Computed values

ZnTe in F-43m, in tension along [110], other stresses relaxed
functional: RPBE
remark: not checked against measurements
engineering strain corresponding to the ideal tensile strength: 25 %

TaN in P-62m, ε-phase structure, in tension along [0001], other stresses relaxed
functional: DFT (PBEsol)
remark: not checked against measurements; in r2SCAN an instability sets in before the peak
engineering strain corresponding to the ideal tensile strength: 32.5 %

Ni2Al3 in P-3m1, D513 structure, in tension along [0001], other stresses relaxed
functional: r2SCAN meta-GGA
remark: not checked against measurements
engineering strain corresponding to the ideal tensile strength: 22.5 %

MoSi2 in P6222, C40 structure, in tension along [10-10], other stresses relaxed
functional: DFT (PBEsol)
remark: not checked against measurements; treated as a metal, though r2SCAN gives it a small gap
engineering strain corresponding to the ideal tensile strength: 14 %

CaO in Fm-3m, in tension along [100], other stresses relaxed
functional: r2SCAN meta-GGA
remark: not checked against measurements; in r2SCAN an instability sets in before the peak
engineering strain corresponding to the ideal tensile strength: 17.5 %

SiC in F-43m, No. 216, under uniaxial tension along [211], all other stress components relaxed
functional: RPBE
remark: not checked against measurements
engineering strain corresponding to the ideal tensile strength: 16.6 %

Si in P63/mmc, No. 194, hexagonal-diamond structure, in tension along [0001], other stresses relaxed
functional: RPBE
remark: not checked against measurements
engineering strain corresponding to the ideal tensile strength: 17.5 %

NiAl in Pm-3m, No. 221, under uniaxial tension along [221], all other stress components relaxed
functional: r2SCAN meta-GGA
remark: not checked against measurements; in r2SCAN an instability sets in before the peak
engineering strain corresponding to the ideal tensile strength: 20 %

IrAl3 in P63/mmc, No. 194, Na3As-type phase, stretched in the [2-1-10] direction under uniaxial stress conditions
functional: DFT (PBEsol)
remark: not checked against measurements; in r2SCAN an instability sets in before the peak
engineering strain corresponding to the ideal tensile strength: 25 %

BN in P63/mmc, No. 194, layered hexagonal polymorph under tensile loading along [2-1-10], other stresses relaxed
functional: rev-vdW-DF2
remark: not checked against measurements; in r2SCAN+rVV10 an instability sets in before the peak
engineering strain corresponding to the ideal tensile strength: 35 %